Computed values

We ran PET-MAD-S 1.6 (machine-learned potential) on BaSrF2 (space group R-3m) and found that its elastic constant C44 is 18.14 GPa, its Poisson's ratio (Hill average) is 0.265, its longitudinal speed of sound in a polycrystal is 4.007 km/s, its transverse speed of sound in a polycrystal is 2.264 km/s and its elastic Debye temperature is 245.7 K.
When Cd5Hg3S8 (space group P3m1) (P3m1 configuration, 12% heteroatomic pairs) is calculated with TPSSh (remark: doubtful: it includes the strain energy of another functional's geometry), the energy relative to the P3m1 order with 25% unlike pairs is -0.494 meV/atom.
When InGa3Al2N6 (space group R3) is calculated with GGA-PBEsol, the elastic constant C13 is 96.53 GPa, the elastic constant C33 is 341.3 GPa, the elastic constant C44 is 85.83 GPa, the Poisson's ratio (Hill average) is 0.270, the Vickers hardness (empirical estimate) is 14.96 GPa and the longitudinal speed of sound in a polycrystal is 7.566 km/s.
We ran GGA-PBEsol on Fe6PdPt3Ni4 (space group P1) and found that its magnetic moment is 1.5 μB per atom.
We ran SevenNet-0 (machine-learned potential) on V6Al2C (space group Immm) (remark: doubtful) and found that its volume is 13 Å³ per atom.
When La6TaO12 (space group R-3) is calculated with SevenNet-l3i5 (machine-learned potential), the shear modulus (Hill average) is 47.66 GPa, the Young's modulus (Hill average) is 126.2 GPa, the elastic constant C11 is 178.1 GPa, the elastic constant C12 is 91.88 GPa, the elastic constant C13 is 82.25 GPa and the elastic constant C33 is 205.2 GPa.
We ran PET-OMAD-S (machine-learned potential) on ZrTaN2 (space group Pmma) and found that its volume is 11 Å³ per atom.
When CdZr2Mo (space group P4/mmm) is calculated with WC, the density of states within about 0.2 eV of the Fermi level is 0.871 states/eV per atom.